Simulation summary

Crystal  Case  Theory  Remark  Forward-barrier shift from zero-point motion with hydrogen [eV]  Zero-point energy correction to the forward activation energy, with deuterium [eV]  Change in reverse barrier height due to zero-point energy, H case [eV]  Zero-point vibrational energy correction to the reverse activation barrier, deuterium isotope [eV]  Change in reaction energy due to zero-point energy, for hydrogen [eV]  Reaction-energy shift from zero-point motion for ²H [eV]
intact Zn–O bond near the amorphous Al$_{2}$O$_{3}$/amorphous InGaZn$_{4}$O$_{7}$ interface  0.1 Å into the amorphous InGaZn4O7 from interface 2, total charge 0, reaction: Zn-O + H2 → Zn-H + H-O  r2SCAN  one path at one site in one model; only H's modes are counted; not checked against measurements  -0.048  -0.034  -0.104  -0.073  0.056  0.039
an O vacancy near the interface of orthorhombic Hf0.5Zr0.5O2(100) on amorphous SiO2  0.3 Å into the orthorhombic Hf0.5Zr0.5O2 from interface 1, total charge +2, reaction: H in the O vacancy + H on a nearby anion → the vacancy + H2  r2SCAN  one path at one site in one model; an end point may not be fully relaxed; more than one step, with one saddle converged; the path dips below its end; only H's modes are counted, with one too many at the saddle; not checked against measurements  -0.018  -0.013  0.107  0.076  -0.125  -0.089
near-interface Ga dangling bond backed by three As, HfO$_{2}$ on GaAs(110)  1.0 Å into the GaAs from interface 2, the lower (110) face of GaAs against HfO2, total charge 0, reaction: Ga• + HF → Ga-F + H  r2SCAN  one path at one site in one model; the released atom ends up bonded, not free; only H's modes are counted, with one too many at the saddle; not checked against measurements  -0.028  -0.020  0.041  0.029  -0.069  -0.049
host O atom near the interface of a-HfO$_{2}$ on a-InGaZnO$_{4}$  0.1 Å into the amorphous InGaZnO4 from interface 2, total charge +1, reaction: O-H → H on another O, sought towards the channel's middle  r2SCAN  one path at one site in one model; only H's modes are counted; not checked against measurements  -0.027  -0.019  -0.031  -0.022  0.004  0.003
As_2O≡Ga• near Al$_{2}$O$_{3}$ on cation-terminated In$_{0.5}$Ga$_{0.5}$As(001)  0.5 Å into the In0.5Ga0.5As from interface 1, the upper cation-terminated (001) face of In0.5Ga0.5As against Al2O3, total charge +1, reaction: Ga-H → bare Ga + H in a nearby bond  r2SCAN  one path at one site in one model; the bonds that change differ from those named; a higher saddle may be missing; only H's modes are counted; not checked against measurements  -0.038  -0.027  -0.045  -0.032  0.008  0.006
In dangling bond (back-bonded to two P and one O) near the Al$_{2}$O$_{3}$/In-terminated InP(001) interface  0.4 Å into the InP from interface 2, the lower cation-terminated (001) face of InP against Al2O3, total charge 0, reaction: In-H → bare In + H in a nearby bond  r2SCAN  one path at one site in one model; the bonds that change differ from those named; the products have a lower arrangement; only H's modes are counted; not checked against measurements  -0.047  -0.033  -0.094  -0.067  0.048  0.034
O vacancy near the interface of HfO$_{2}$/SiO$_{2}$ on Si(001)  0.3 Å into the Si from interface 1, the upper (001) face of Si against SiO2, total charge 0, reaction: Si-Si + HF → Si-F + H-Si  r2SCAN  one path at one site in one model; only H's modes are counted; not checked against measurements  -0.152  -0.107  -0.071  -0.050  -0.081  -0.057
a Ge dangling bond (backed by three Ge) near the interface of GeO2 on Ge(001)  0.9 Å into the Ge from interface 1, total charge +1, reaction: Ge-H + H in a bond of the channel → bare Ge + H2  r2SCAN  one path at one site in one model; an end point may not be fully relaxed; more than one step, with one saddle converged; the path dips below its end; the reactants have a lower arrangement; a lower spin state wasn't relaxed; only H's modes are counted; not checked against measurements  -0.057  -0.040  -0.054  -0.038  -0.003  -0.002